compound & system & theory & C-F bond length (min) [angstrom] & d$_{max}$(C–F) [angstrom] & C–C bond length [angstrom] & height above the topmost non-hydrogen atom of the adsorbate-free surface [angstrom] \\
\hline
α-cristobalite SiO2(101) with 4.9 single silanols per nm² & C atom (in a molecule with no bond to the surface; bonded to 3 F and C) of intact adsorbed CF3COOH, coverage 0.61 per nm² & r2SCAN+rVV10 & 1.33 & 1.34 & 1.55 & 2.0 \\